{"formula": "TaWN₂", "sg": "Imm2, orthorhombic", "case": "(100) surface plane, 4.3 Å film", "xc": "r2SCAN", "surface energy [J/m2]": 2.8}
{"formula": "AuGe₂", "case": "thin (311)-oriented layer, about 8 Å thick", "xc": "vdW-DF-cx", "remark": "doubtful", "density of states within about 0.2 eV of the Fermi level [states/eV per atom]": 0.339}
{"formula": "TaV₂S₆", "case": "free-standing 2D crystal", "xc": "PBEsol", "net magnetic moment [μB/atom]": 0.2}
{"formula": "Pb2SSe", "sg": "P3m1", "xc": "MACE-MPA-0 (machine-learned potential)", "formation energy [eV/atom]": -0.5}
{"formula": "ScAu₂", "sg": "I4/mmm, tetragonal", "case": "point defect Mg_Sc, 1 in 9", "xc": "PBEsol", "substitution energy [eV]": 1.2}
{"formula": "SnZnSe₂", "sg": "R3m, rhombohedral", "case": "free-standing 2D crystal, 1 layer", "xc": "PBEsol+D3", "cleavage energy [J/m2]": 0.5}
{"formula": "zincblende Si₀.₅Ge₀.₅", "sg": "F4̄3m, cubic", "case": "(110) surface plane, 7.9 Å film, hydrogen-capped", "xc": "r2SCAN+rVV10", "ionization energy [eV]": 4.7}
{"formula": "InScS₃", "sg": "P6₃/mmc, hexagonal", "case": "(101̄0) surface plane, 10.8 Å film", "xc": "PBE", "ionization energy [eV]": 5.8}